Calculated properties

At the vdW-DF2 level, rhombohedral CsBiS2 (R-3m, #166) shows a lowest optical phonon at the zone centre (negative if imaginary) of 38.76 cm⁻¹.
At the DFT-LDA level, orthorhombic Pb3Ge2Sn (Imm2, #44) shows a lowest optical phonon at the zone centre (negative if imaginary) of 20.88 cm⁻¹.